First-principles data

Compound, Symmetry, Theory, Result
LiAgB2Te4, I-4, GGA-PBEsol, lowest optical phonon at the zone centre (negative if imaginary) 43.53 cm⁻¹; mean electronic relative permittivity 9.820; long-wavelength refractive index (mean over directions) 3.134
Ga4N2PAs, No. 111, GGA-PBEsol, lowest optical phonon at the zone centre (negative if imaginary) 106.6 cm⁻¹; mean lattice thermal conductivity at 300 K 23.88 W/(m K); lattice thermal conductivity across the c axis at 300 K 23.85 W/(m K); lattice thermal conductivity along the c axis at 300 K 23.95 W/(m K); mean lattice thermal conductivity at 300 K with a single isotope of each element 24.30 W/(m K)